First-principles data

Be5Zr (No. 191) by HSE06 -> DOS within ~0.2 eV of EF 0.214 states/eV per atom
ScGaAl2N4 (No. 111), -1.5% uniaxial deformation along [001] by HSE06 -> theoretical direct band gap 4.693 eV
Co5Pd (P-3m1), at 5 GPa by CHGNet 0.3.0 (machine-learned potential) -> lowest q = 0 optical phonon frequency ν_opt (minus sign if imaginary) 26.01 cm-1
ordered Zn0.2Cd0.8Se (No. 160) by PBEsol (remark: without LO-TO splitting) -> highest phonon wavenumber at q = 0 (without LO–TO splitting) 221 cm-1